When orthorhombic ordered Sc₂LiAl₀.₅Ga₁.₅ (Amm2, No. 38) is calculated with HSE06, the E_f is -0.4 eV atom⁻¹.
We ran SevenNet-0 (machine-learned potential) on tetragonal Mg1 Pd2 Pt5 (I4/mmm, No. 139) and found that its E_f is -0.3 eV atom⁻¹.